crystal & space group & system & method & remark & result \\
\hline
NiAl3 & Pnma & cementite-type structure, axes c < a < b, in tension along [001], other stresses relaxed & DFT-r2SCAN & - & stored elastic energy at 13.8% elongation 87.5 meV per atom; stored elastic energy at 15% elongation 99.6 meV per atom; stored elastic energy at 16.2% elongation 111.4 meV per atom; stored elastic energy at 17.5% elongation 122.9 meV per atom \\
NaCl & Fm-3m & in shear on (110) along [1-10], other stresses relaxed & DFT-r2SCAN & - & stored elastic energy under 1.4% shear deformation 0.3 meV per atom; stored elastic energy under 3.5% shear deformation 2.0 meV per atom; stored elastic energy under 7% shear deformation 8.0 meV per atom; stored elastic energy under 10.5% shear deformation 17.2 meV per atom; stored elastic energy under 14% shear deformation 29.0 meV per atom \\
VN & Fm-3m & under [110] uniaxial tensile stress & DFT-r2SCAN & in r2SCAN the structure is unstable, or nearly so, even before it's strained & stored elastic energy at 1% elongation 1.1 meV per atom; stored elastic energy at 2.5% elongation 6.5 meV per atom; stored elastic energy at 5% elongation 23.8 meV per atom; stored elastic energy at 7.5% elongation 46.8 meV per atom; stored elastic energy at 10% elongation 72.3 meV per atom; stored elastic energy at 12.5% elongation 102.2 meV per atom \\
BN & P63mc & wurtzite structure, in tension along [10-10], other stresses relaxed & DFT-r2SCAN & - & stored elastic energy at 1% elongation 1.7 meV per atom; stored elastic energy at 2.5% elongation 10.4 meV per atom; stored elastic energy at 5% elongation 39.6 meV per atom; stored elastic energy at 7.5% elongation 84.2 meV per atom; stored elastic energy at 8.8% elongation 110.9 meV per atom; stored elastic energy at 10% elongation 139.7 meV per atom \\
TiAl & P4/mmm & L1_0 structure, uniaxial strain normal to (001), lateral lattice fixed & DFT-r2SCAN & run without spin, though a magnetic state lies lower at the highest stress & stored elastic energy at 1.2% elongation 1.4 meV per atom; stored elastic energy at 3% elongation 8.2 meV per atom \\
Ge & Fd-3m & ordered alloy with P on 1 of 16 Ge sites, neutral Ge15P cell of symmetry F-43m, in shear on (111) along [11-2], other stresses relaxed & DFT-r2SCAN & - & stored elastic energy under 21% shear deformation 75.1 meV per atom; stored elastic energy under 24.5% shear deformation 100.3 meV per atom; stored elastic energy under 28% shear deformation 127.3 meV per atom; stored elastic energy under 31.5% shear deformation 155.1 meV per atom; stored elastic energy under 35% shear deformation 183.1 meV per atom; stored elastic energy under 38.5% shear deformation 211.8 meV per atom \\
CdS & P6$_{3}$mc & hexagonal wurtzite, shear plane (0001), shear direction [2-1-10], cell otherwise free to deform & DFT-r2SCAN & - & stored elastic energy under 1.4% shear deformation 0.2 meV per atom; stored elastic energy under 3.5% shear deformation 1.4 meV per atom; stored elastic energy under 7% shear deformation 5.7 meV per atom; stored elastic energy under 10.5% shear deformation 12.7 meV per atom; stored elastic energy under 14% shear deformation 22.2 meV per atom; stored elastic energy under 17.5% shear deformation 33.9 meV per atom \\
NiSi & Pnma & MnP-type structure, axes b < a < c, in uniaxial strain normal to (010), lateral lattice held & DFT-r2SCAN & past the first instability in r2SCAN & stored elastic energy at 33% elongation 615.9 meV per atom; stored elastic energy at 33.8% elongation 636.2 meV per atom; stored elastic energy at 34.5% elongation 656.6 meV per atom; stored elastic energy at 36% elongation 697.5 meV per atom; stored elastic energy at 36.8% elongation 718.0 meV per atom; stored elastic energy at 37.1% elongation 728.0 meV per atom \\